Calculated properties

HSE predicts that a (110)-oriented slab of Co-Pt compound CoPt₅ (about 8 Å thick ({100} on the underlying cubic axes), with Ni for the outermost Co) has a density of states within about 0.2 eV of the Fermi level of 0.477 states/eV per atom, a spin polarisation near the Fermi level of -6.82 % and a largest spin moment on one atom of 2.390 μB.
GW (G₀W₀@r²SCAN) gives Pb_Na (site 2 of 2) in orthorhombic ordered Na₀.₇₅Li₀.₂₅I [Cmmm, no. 65] (1 in 12) a calculated widest gap near the Fermi level of 2.996 eV and a calculated gap between filled and empty levels of 2.130 eV.